Simulation summary

Si(OMe)4 adsorbed on α-cristobalite SiO2(101) with 4.9 single silanols per nm², associative (non-dissociative) adsorption at 0.61 nm⁻²
functional: rev-vdW-DF2//r2SCAN+rVV10
remark: the same calculation in r2SCAN+rVV10 missed its lab check
adsorption energy, negative when adsorption is favourable: -0.91 eV

H₂O adsorption on Si(100)-2×1 with a single F on each atom of every dimer, associative (non-dissociative) adsorption at 0.85 nm⁻²
functional: RPA@PBEsol//r2SCAN+rVV10
remark: not checked against measurements
adsorption energy, negative when adsorption is favourable: -0.45 eV

atomic O adsorbed on bare α-Al2O3(0001), coverage 0.73 per nm²
functional: rev-vdW-DF2//r2SCAN+rVV10
remark: not checked against measurements
adsorption energy, negative when adsorption is favourable: -2.38 eV
adsorption energy referenced to half a gas-phase O₂ molecule: 0.70 eV

Si(CH₃)₃(N(C(CH₃)(NCH₃))(CH₃))–Ru(0001) adsorption system
functional: optB88-vdW//rev-vdW-DF2
remark: the same calculation in rev-vdW-DF2 missed its lab check
surface binding energy of the adsorbate, E_b (negative if bound): -2.05 eV
formation energy with CH₄(g), NH₃(g), SiH₄(g) and H₂(g) as reference species: 2.77 eV